First-principles data

Within r2SCAN, the Y-Cu-Al compound YCu3Al2 (No. 191) is found to have an average partial charge on yttrium by Bader partitioning of 1.65 e, an average partial charge on copper by Bader partitioning of -1.34 e and an average partial charge on aluminum by Bader partitioning of 1.19 e.
Within r²SCAN+rVV10, C26H20N2O2S4 (No. 2) is found to have a formation energy per atom of -0.08 eV/atom.